At the DFT (PBE) level, GaAlO₃ (R3c) (+0.8% biaxial strain in the (0001) plane) shows a volume of 9.5 Å³ per atom.
According to DFT (PBE), Ba₂BiTaO₆ (Pmm2) (+2% uniaxial strain along [001]) has a mean electron mass of 1.17 electron masses.